DFT results

| compound | symmetry | theory | result |
|---|---|---|---|
| Hf-Zr compound HfZr | No. 187 | r²SCAN | quadrupole coupling size (Zr) 15.2 MHz; highest NQR line (Zr) 4.57 MHz |
| Hf2RhAl3 | P63/mmc | r²SCAN | mean Bader charge (Hf) 1.15 e; mean Bader charge (Rh) -3.61 e; mean Bader charge (Al) 0.44 e |
| Nb-Al compound Nb5Al3 | No. 140 | r²SCAN | absorption of a small sphere in water (400 to 700 nm) 12 μm²/μm³; absorption of a small sphere in water (700 to 1350 nm) 4.4 μm²/μm³ |
| Ca3Ac2UAs6 (calcium actinium uranium arsenide) | No. 12 | r²SCAN+rVV10 | volume 28 Å³/atom |